Calculated properties

gas-phase reaction Y(OSiMe3)3 → Y(OSiMe3)2 + OSiMe3
functional: PBE0-D3(BJ)
length of the Y-O bond to the dissociating ligand before dissociation: 2.042 Å
summed Wiberg-Mayer bond order to the departing ligand: 0.85
relaxed bond force constant k_relaxed for the bond that dissociates: 273 N/m
net charge on the dissociating ligand in the undissociated reactant from Bader analysis: -0.76 e
electronic dissociation energy to frozen fragments: 534 kJ/mol